DFT results

| formula | space group | system | expt. | theory | remark | result |
|---|---|---|---|---|---|---|
| Co$_{16}$Nb$_6$Ge$_7$ | #225 | - | - | DFT (r2SCAN) | - | density ρ 9.09 g cm⁻³; decomposition energy (negative if stable) 111 meV/atom; atomization energy per atom 5.09 eV atom⁻¹; density of states at the Fermi level 0.44 per eV per atom |
| Y$_4$Te$_7$ | #12 | - | - | r2SCAN+rVV10 | - | incompressibility 43 GPa |
| pyrophanite (MnTiO3) | R-3 | - | - | Boltzmann equation in the hybrid HSE06 | without scattering by spins | maximum-to-minimum directional phonon thermal conductivity ratio at room temperature from HSE06 1.18; HSE06 lattice thermal conductivity along the least conductive direction at room temperature 6.32 W/mK; orientationally averaged κ$_{ph}$ at room temperature from the BTE with HSE06 force constants 7.06 W/mK |
| α-trimagnesium diantimonide | - | temperature: 900, bands: hse06, carriers: holes, doping: 19 | - | perturbation theory (r2SCAN) | - | high-frequency dielectric constant used as input to AMSET 11.3 |
| HfIr2 | I41/amd | - | - | r2SCAN+rVV10 | - | degree of current spin polarization (negative when minority-spin dominated) 0.00 %; rms Fermi velocity 5.20 10⁵ m/s; lowest intraband plasma frequency over all polarization directions 2.85 eV; product of bulk resistivity and electron mean free path 11.4 10⁻¹⁶ Ω m²; resistivity times electron mean free path along the axis where the product is smallest 8.6 10⁻¹⁶ Ω m²; worst-axis ρλ product 32.3 10⁻¹⁶ Ω m² |
| spinel cobalt ferrite | - | - | saturation magnetisation = 0.5 T (spinel, 300 K) | DFT (r2SCAN) | - | largest atomic magnetic moment 3.86 μ_B; volume magnetization μ$_{0M}$ 1.08 T; spin polarization ratio at the Fermi energy (absolute value) 10 %; energy of the lowest non-ferromagnetic order relative to the ferromagnetic state -145 meV per magnetic atom |
| La2Pd2Al | C2/c | (11-1) surface | - | DFT (r2SCAN) | - | WF 3.05 eV |
| MgK$_2$O$_2$ | #72 | - | - | DFT (r2SCAN) | - | V/N 16.8 A^3/atom |
| Ga$_2$SiS | #122 | - | - | perturbation theory (r2SCAN) | - | high-frequency dielectric constant used as input to AMSET 10.2 |
| CsAgTe3 | C2/c | - | - | r2SCAN+rVV10 | - | calculated bandgap energy 0.38 eV |
| AlCa$_2$O$_3$Br | #129 | gap: HSE06 | - | the Bethe-Salpeter equation (on r2SCAN's bands, from HSE06's gap) | - | first optically allowed excitonic transition energy (using the HSE06 bandgap) 5.66 eV |
| Al2Se3 | Cc | - | density = 3.91 g/cm³ (monoclinic); Al2Se3 (phase not stated): cohesive energy = 3.93 eV per atom (heats of formation) | DFT (r2SCAN) | - | density ρ 3.81 g cm⁻³; decomposition energy (negative if stable) -44 meV/atom; atomization energy per atom 3.96 eV atom⁻¹ |
| Li4CuNi3(PO4)4 | Pm | - | - | HSE06, on the structure from r2SCAN+U, of the electrons alone, at long wavelengths | - | double refraction 0.036; refractive index (RI) 1.735 |
| CuRhNd | #62 | - | - | DFT (r2SCAN) | - | V/N 19.0 A^3/atom |
| V$_5$Cs$_2$O$_{13}$ | #107 | - | density = 3.39 g/cm³ (tetragonal) | DFT (r2SCAN) | - | density ρ 3.39 g cm⁻³; decomposition energy (negative if stable) -6 meV/atom; atomization energy per atom 5.66 eV atom⁻¹ |
| disodium ditungstate | #36 | - | - | r2SCANh | without LO-TO splitting | top zone-centre optical mode 992 1/cm |
| NaInSe2 | Fd-3m | - | - | DFT (r2SCAN) | - | ε$_∞$ 6.66 |
| germanium(IV) sulfide | #166 | - | - | AMSET (on r2SCAN's bands) | - | μ$_e$ in the photodiode 88.7 cm²/(V s); hole mobility in the photodiode 69.3 cm²/(V s) |
| Zr$_4$BN | #74 | - | - | DFT (r2SCAN) | - | unscreened plasma frequency ω$_p$ from the r²SCAN functional 2.64 eV; line resistivity at 8 nm linewidth and 300 K (square cross-section, r2SCAN) 56.2 μΩ cm; r2SCAN electron-phonon resistivity at 77 K in the Ziman approximation 3.85 μΩ cm; r2SCAN Drude scattering time τ at room temperature 21.7 fs; phonon-limited temperature coefficient of resistivity α (r2SCAN, 300 K) 0.404 % per K; resistivity anisotropy ρ$_{max}$/ρ$_{min}$ 1.32 |
| ditantalum silicide | #140 | - | - | DFT (r2SCAN) | - | bandwidth of hyperbolic dispersion 0.00 eV; chroma C* 1; lightness in CIE L*a*b* colour space 77; a* -1; CIELAB b* 0.0; minimum plasma energy over polarizations 3.34 eV |
| Sc$_3$Te$_2$Se$_2$ | #12 | - | - | Eliashberg theory (on r2SCAN's linear response, with PBEsol's spin-orbit correction) | - | Sommerfeld constant from r2SCAN with any spin-orbit coupling correction included 6.68 mJ/(mol K²); anisotropic Migdal–Eliashberg critical temperature T$_c$ (r²SCAN, SOC-corrected where applicable) 0.0 K; total EPC strength 0.23; superconducting critical temperature T$_c$ from the isotropic Eliashberg equations 0.0 K; r2SCAN λ⟨ω²⟩ with spin-orbit correction where applied 91 meV²; α²F-weighted log-average phonon energy from r2SCAN, including any correction for SOC 17.0 meV |
| AlGa$_3$N$_4$ | #6 | - | - | perturbation theory (r2SCAN) | - | high-frequency dielectric constant used as input to AMSET 5.1 |
| TiNaKO$_3$ | #15 | - | - | Boltzmann equation in r2SCAN+rVV10 | - | coherence fraction κ$_C$/(κ$_P$ + κ$_C$) at room temperature from r2SCAN BTE calculations 9.00 %; r2SCAN+rVV10 anisotropy ratio (max/min) of the lattice thermal conductivity at room temperature 2.02; smallest principal value of the lattice thermal conductivity tensor at room temperature from r²SCAN with van der Waals interactions 3.28 W/mK; r2SCAN+vdW average phonon linewidth-to-frequency ratio at room temperature 2.8 %; mean κ$_{lat}$ at room temperature obtained by solving the phonon Boltzmann equation with r2SCAN force constants 4.42 W/mK |
| Y3PdO | Cmcm | (041) surface | - | DFT (r2SCAN) | - | surface formation energy 1.06 J/m² |